DFT results

r²SCAN predicts that Ti3O (Cmmm) has a formation enthalpy of -1.5 eV atom⁻¹. r²SCAN predicts that ScSeF (P63/mmc) has a theoretical direct band gap of 1.406 eV.